Simulation summary

formula	space group	case	method	result
Y6Bi5Te	C2/m, no. 12	-	r²SCAN	cell parameter a 7.711 Å; b lattice parameter 13.37 Å; unit-cell edge length c 7.714 Å; calculated density 7.556 g cm⁻³; mean NN distance 3.135 Å; cell angle beta (conventional cell) 109.4 °
RuO2	P42/mnm	Ag substituting for Ru, 1 in 8	r²SCAN	cell parameter a 4.525 Å; unit-cell edge length c 3.119 Å; mean distance between the dopant and its 6 nearest neighbours 2.166 Å; change in cell volume per atom 2.427 %
Ag2Cu5Al5	P3m1, no. 156	-	r²SCAN	cell parameter a 2.785 Å; unit-cell edge length c 25.36 Å
Cu10Sn3	P63/m	Bi substituting for Sn, 1 in 6	r²SCAN	cell parameter a 7.309 Å; unit-cell edge length c 7.913 Å; mean distance between the dopant and its 13 nearest neighbours 2.857 Å; change in cell volume per atom 1.915 %